Ba2NCl(10-11) surface (R-3m, #166), top layer half a plane of Cl, then Ba / r2SCAN+rVV10 / surface formation energy: 0.55 J m⁻²
ScSiSe3 (R-3), (0001) surface, ending in 3 Se over Si, from the bulk band edges / r2SCAN+rVV10 / VBM depth below vacuum: 6.38 eV
BaRh2Ge2 (I4/mmm), (101) surface, ending in half a plane of Ba over Rh / r2SCAN / vacuum work function: 2.60 eV
Ba3As2P4O16 (C2/c), Tm on Ba's site, site 4e at 0 0.03 0.25 / r2SCAN with HSE06 band edges (remark: 4f levels left out) / (−3/−2) thermodynamic transition level above the valence band edge: 4.10 eV / (−3/−2) thermodynamic transition level below the conduction band edge: 2.06 eV
LaTiSbO6(2-1-12) surface (P312, #149), top layer O, then 2 O, from the bulk band edges / HSE06 / electron affinity χ: 3.66 eV
β-NbON(100) surface, top layer O, then Nb / r2SCAN / O surface-atom displacement along the outward normal, referenced to the slab center: -0.05 Å
La2MgO4 (I4/mmm), (001) surface, ending in O over La, from the bulk band edges / HSE06 / VBM depth below vacuum: 5.45 eV
ordered GaSb0.25As0.75 (P-43m, #215), point defect As_{Ga} / r2SCAN+rVV10 with HSE06 band edges (remark: further charges may be stable) / (+1/+2) thermodynamic transition level above the valence band edge: 0.10 eV / (+1/+2) thermodynamic transition level below the conduction band edge: 0.73 eV / (0/+1) thermodynamic transition level above the valence band edge: 0.44 eV / (0/+1) thermodynamic transition level below the conduction band edge: 0.38 eV
thortveitite-type Mn2P2O7(11-1) surface (C2/m, #12), top layer half a plane of O, then half a plane of O and P / r2SCAN+U / O surface-atom displacement along the outward normal, referenced to the slab center: -0.61 Å
ZnBr2 (I4_1/acd, #142), point defect Cu_{Zn} / r2SCAN+rVV10 with HSE06 band edges / zero-phonon transition energy for electron capture by the q = 0 defect: 2.45 eV / reorganization energy for electron capture by the q = 0 defect: 0.34 eV / ⟨ħω⟩ (e⁻ capture, initial q = 0): 22 meV / lower bound on the HR factor for electron capture at charge 0: 15.5 / classical ΔE_b for nonradiative electron capture at charge 0: 3.29 eV / PL peak position for radiative electron capture by the 0 charge state: 2.11 eV
SrCaMgSbAs (Cmc2_1, #36), point defect V_{Sr}, optimal growth conditions for forming the defect / r2SCAN+rVV10 with HSE06 band edges (remark: further charges may be stable) / E_f(q = +2, E_F = E_VBM): 3.58 eV / E_f(q = +1, E_F = E_VBM): 4.27 eV / E_f(q = 0, E_F = E_VBM): 3.80 eV / E_f(q = -1, E_F = E_VBM): 3.89 eV / E_f(q = -2, E_F = E_VBM): 4.10 eV
In0.244Al0.756Sb (F-43m, #216), random solid solution / HSE06 / theoretical band gap E_g: 1.69 eV
YBi15O24(011) surface (Pm, #6), top layer O, then 2 O and 3 O, from the bulk band edges / r2SCAN / electron affinity χ: 3.74 eV
CuAu-I ordered In0.5Ga0.5As, Te_{As}–H_{i} complex, ordered mixed crystal / r2SCAN / binding energy for (Te_{As}-H_{i})^+2 from Te_{As}^+1 + H_{i}^+1 (> 0 is attractive): -0.36 eV
La3CuSiS7 (P63), Zr on La's site / r2SCAN with HSE06 band edges (remark: further charges may be stable) / (0/+1) thermodynamic transition level above the valence band edge: 1.99 eV / (0/+1) thermodynamic transition level below the conduction band edge: 0.68 eV
MgV2O5 (Cmcm, #63), neutral point defect v_{O}, at (0, 0.04, 0.63), Wyckoff 8f, μ_O at the O-rich limit / r2SCAN+U / E_f: 3.88 eV